Calculated properties

Crystal & Space group & Theory & V/N [Å^3/atom] \\
\hline
WMoS4 & P-6m2 & r2SCAN+rVV10 & 18.3 \\
Rb3Au4 & Cmcm & r2SCAN+rVV10 & 30.4 \\